Simulation summary

surface reaction AlHCl₂_ads → AlHCl_ads + Cl_ads on single-crystal Cu(111) by optB88-vdW//rev-vdW-DF2 (remark: this method puts whole depositions too far uphill) -> energy change of the surface reaction, each species adsorbed on its own 0.35 eV